Simulation summary

According to r2SCAN meta-GGA, TiMn₂Co₄Sb₃ [P4₂/nmc] has a calculated band-gap energy of 0.00 eV.

According to DD-RSH-CAM with spin-orbit coupling, RbBaZrNbO₆ [R3̄m] has a calculated band-gap energy of 4.71 eV.

According to HSE06 hybrid DFT, Fe₃Al₂Si₄ [Cmcm] has a calculated band-gap energy of 0.00 eV.

According to HSE06 hybrid DFT, Sn₃Ge₂₀ [Pm3̄n] has a calculated band-gap energy of 1.73 eV.